1. SiFCl insertion into H3SiH2Si-Cl: MP2 (Psi4) binding energy E_b of the complex 17.91 kJ/mol, energy of the insertion transition state relative to the free reactants 36.92 kJ/mol, reaction energy ΔE -163.30 kJ/mol
2. SiFI insertion into H3Si-F: OrbMol (a learned potential, on PBE0 structures) binding energy E_b of the complex 20.37 kJ/mol, energy of the insertion transition state relative to the free reactants 57.50 kJ/mol
3. SiHCl insertion into H3Si-F: HSE06 (PySCF) binding energy E_b of the complex 13.68 kJ/mol, energy of the insertion transition state relative to the free reactants 13.06 kJ/mol, reaction energy ΔE -200.04 kJ/mol
4. the insertion of SiH(NH2) into H3Si-PH2: CCSD(T) at the basis limit binding energy E_b of the complex 14.91 kJ/mol, energy of the insertion transition state relative to the free reactants 44.65 kJ/mol, reaction energy ΔE -151.45 kJ/mol
5. SiF2 insertion into H3Ge-OSiH3: CCSD(T) (PySCF, basis: jun-cc-pV(T+d)Z, spin orbit: False, threshold: 0.0002) binding energy E_b of the complex 40.10 kJ/mol, energy of the insertion transition state relative to the free reactants -4.43 kJ/mol, reaction energy ΔE -241.52 kJ/mol
6. C(OH)2 insertion into FH2Si-PH2: OrbMol (a learned potential, on PBE0 structures) binding energy E_b of the complex 22.06 kJ/mol, energy of the insertion transition state relative to the free reactants 33.27 kJ/mol, reaction energy ΔE -109.56 kJ/mol
7. Al(SiH3) insertion into H3Si-OH: OrbMol (a learned potential, on PBE0 structures) binding energy E_b of the complex 43.87 kJ/mol, energy of the insertion transition state relative to the free reactants 21.38 kJ/mol, reaction energy ΔE -163.70 kJ/mol
8. SnHCl insertion into H3Sn-OH: ωB97M-V (Psi4, def2-TZVPD) binding energy E_b of the complex 90.08 kJ/mol, energy of the insertion transition state relative to the free reactants -18.94 kJ/mol, reaction energy ΔE -96.21 kJ/mol
9. SiH2 insertion into H3Si-NH2: MP2 (Psi4) binding energy E_b of the complex 98.47 kJ/mol, energy of the insertion transition state relative to the free reactants -48.54 kJ/mol, reaction energy ΔE -224.68 kJ/mol
10. GaH insertion into H3Ge-Cl: MP2 (PySCF) binding energy E_b of the complex 19.72 kJ/mol, energy of the insertion transition state relative to the free reactants 41.58 kJ/mol, reaction energy ΔE -159.94 kJ/mol
11. BCl insertion into H3Si-Cl: CCSD(T) (Psi4, basis: jun-cc-pV(T+d)Z) binding energy E_b of the complex 4.27 kJ/mol, energy of the insertion transition state relative to the free reactants 34.68 kJ/mol, reaction energy ΔE -226.07 kJ/mol
12. the insertion of SiCl2 into ClH2Si-Cl: ωB97M-V (Psi4, def2-TZVPD) binding energy E_b of the complex 14.17 kJ/mol, energy of the insertion transition state relative to the free reactants 46.41 kJ/mol, reaction energy ΔE -124.05 kJ/mol